Computed values

Task: estimate the DFT (PBEsol) result for Cd2Sn2S3Se (R3m, #160) (on the lattice of Pb2Sn2S3Se) (remark: without LO-TO splitting).
Answer: maximum zone-center phonon frequency (no LO-TO splitting) 211 cm-1

Task: estimate the r2SCAN+D4+SOC result for RbMgH2F (P4/mmm, #123).
Answer: atomic volume 14 Å3/atom